Computed values

MgCdSn2O4 (space group Pmm2, no. 25); SevenNet-0+D3(BJ) (machine-learned potential); formation enthalpy -1.50 eV atom⁻¹
molybdenum disilicide (MoSi2) (space group Cmcm, no. 63); RPA@r2SCAN; formation enthalpy -0.15 eV atom⁻¹; vs experiment: MoSi2 (tetragonal, I4/mmm): formation enthalpy -131.8 kJ/mol (298 K)
Co8Pd3 (space group C2/m, no. 12); SevenNet-0 (machine-learned potential); formation enthalpy 0.06 eV atom⁻¹
USbSe (space group P4/nmm, no. 129); r2SCAN meta-GGA; formation enthalpy -1.22 eV atom⁻¹
W3Al (space group P4/mmm); HSE06 hybrid DFT (remark: doubtful: it includes the strain energy of another functional's geometry); formation enthalpy 0.15 eV atom⁻¹
NbWIr6 (space group P-3m1, no. 164); DFT (PBEsol); formation enthalpy -0.51 eV atom⁻¹
PbSn2CdTe4 (space group Pmm2); r2SCAN meta-GGA; formation enthalpy -0.35 eV atom⁻¹
Fe2In3 (space group P-3m1, no. 164); DFT-LDA; formation enthalpy 0.12 eV atom⁻¹
BaAl2ZrO6 (space group R-3); SevenNet-l3i5+D3(BJ) (machine-learned potential); formation enthalpy -3.05 eV atom⁻¹
MgLi2SnS4 (space group P-42m, no. 111); SOGGA; formation enthalpy -1.00 eV atom⁻¹
BaLaNiSbO6 (space group Cm, no. 8); GAM (remark: doubtful: it includes the strain energy of another functional's geometry); formation enthalpy -1.82 eV atom⁻¹
Au8Ag3 (space group C2/m, no. 12); PET-OMat-S (machine-learned potential); formation enthalpy -0.06 eV atom⁻¹
MoPtB2 (space group Pnma, no. 62); SevenNet-l3i5 (machine-learned potential); formation enthalpy -0.24 eV atom⁻¹
ordered ZnS0.5Se0.5 (space group I4_1/amd, no. 141); r2SCAN meta-GGA; formation enthalpy -0.59 eV atom⁻¹
Ge2Si (space group I4/mmm), started as I4/mmm; PET-MAD-S 1.6 (machine-learned potential) (remark: doubtful: it relaxed to a cell whose proportions differ from the given one's by over 8%); formation enthalpy 0.58 eV atom⁻¹
W3Cr3C2N4 (space group P3m1, no. 156); WC (remark: doubtful: it includes the strain energy of another functional's geometry); formation enthalpy -0.09 eV atom⁻¹